{"compound": "triclinic Sc4Ta2B3C", "space_group": "P1", "method": "r2SCAN", "mean distance from B to its 6 nearest neighbours [Å]": 2.362}